Computed values

AuSbO2 (P21/m) was studied in r²SCAN, where its transverse speed of sound in a polycrystal equals 1.282 km/s and its elastic Debye temperature equals 168.8 K. cubic HfIn3N4 (Pm-3m) was studied in MACE-MPA-0 (machine-learned potential), where its transverse speed of sound in a polycrystal equals 2.739 km/s and its elastic Debye temperature equals 388.7 K. rhombohedral In4Si3GeO14 (R-3m) was studied in MACE-MPA-0 (machine-learned potential), where its transverse speed of sound in a polycrystal equals 3.752 km/s and its elastic Debye temperature equals 577.5 K. Within GGA-PBEsol, Al3PAsSb (P3m1) is found to have a transverse speed of sound in a polycrystal of 3.201 km/s and an elastic Debye temperature of 367.6 K. orthorhombic SnPbSi2O8 (Cmmm) was studied in GGA-PBEsol, where its transverse speed of sound in a polycrystal equals 3.959 km/s and its elastic Debye temperature equals 603.6 K. Within Stillinger-Weber (force field), triclinic Cd8S2Te3Se3 (P1) is found to have a transverse speed of sound in a polycrystal of 2.215 km/s and an elastic Debye temperature of 238.5 K. Within MACE-MPA-0 (machine-learned potential), triclinic Bi3SbGe2O10 (P1) is found to have a transverse speed of sound in a polycrystal of 2.287 km/s and an elastic Debye temperature of 302.3 K. Within GGA-PBEsol, monoclinic Ba2ZnCdSn2 (C2/m) is found to have a transverse speed of sound in a polycrystal of 2.027 km/s and an elastic Debye temperature of 211.3 K. Within PET-OMat-S (machine-learned potential), orthorhombic CoNi3V2Si6 (Fmm2) is found to have a transverse speed of sound in a polycrystal of 3.708 km/s and an elastic Debye temperature of 519.6 K. Within PET-OMat-S (machine-learned potential), Sr2Mg2Pd2Sn3Ge (C2) is found to have a transverse speed of sound in a polycrystal of 1.983 km/s and an elastic Debye temperature of 227.0 K. tetragonal Ga3BP4 (P-4m2) was studied in GGA-PBEsol, where its transverse speed of sound in a polycrystal equals 3.960 km/s and its elastic Debye temperature equals 501.2 K. monoclinic Mg8SeSTe6 (Pm) was studied in PET-OMat-S (machine-learned potential), where its transverse speed of sound in a polycrystal equals 1.957 km/s and its elastic Debye temperature equals 206.3 K.